Computed values

According to DFT (LDA), a (001)-oriented ordered Mg0.6Zn0.4O surface [Immm, #71] (22.7 Å film) has a computed Eg^dir of 1.283 eV.

At the DFT (LDA) level, a (11-20)-oriented 2H-CuAlO2 surface (7.1 Å film) shows an electron affinity χ of 3.50 eV.